First-principles data

Calculations on ordered Ca2Cu4Sn0.5Ge0.5As3 (space group No. 121) with HSE06 yield a volume of 18 Å³ per atom. With PET-OMat-S (machine-learned potential), we obtain for Ba3NiO4 (space group No. 167) (biaxially strained by +0.5% in the (0001) plane) a volume of 19 Å³ per atom. Calculations on Pb3Te2Br2 (space group C2/m) (-1.5% biaxial strain in the (001) plane) with r²SCAN yield a volume of 37 Å³ per atom. With GAM, we obtain for MnCo3 (space group No. 166) a volume of 12 Å³ per atom. Calculations on Sr4CaZn (space group No. 123) (biaxially strained by -2.4% in the (001) plane) with HSE06 yield a volume of 44 Å³ per atom. Calculations on Ti5Co2 (space group No. 15) ([010] axis strained uniaxially by -1%) with PBEsol yield a volume of 15 Å³ per atom. With PBEsol, we obtain for TaZnAl2 (space group No. 139) a volume of 15 Å³ per atom. Calculations on CuTa2Sb3 (space group No. 115) with PET-OMAD-S (machine-learned potential) yield a volume of 19 Å³ per atom. Calculations on ordered Ba0.5Sr0.5AgP (space group No. 164) with PBEsol yield a volume of 24 Å³ per atom. With PET-OMAD-S (machine-learned potential), we obtain for Cu2CdSiSe2Te2 (space group No. 5) ([001] axis strained uniaxially by -3%) a volume of 24 Å³ per atom. With MACE-MPA-0 (machine-learned potential), we obtain for ordered Cd0.4Hg0.6S0.4Se0.6 (space group No. 8) (biaxially strained by -1.2% in the (100) plane) a volume of 29 Å³ per atom. With PBEsol, we obtain for ordered In0.25Al0.75P0.5Sb0.5 (space group No. 35) a volume of 26 Å³ per atom.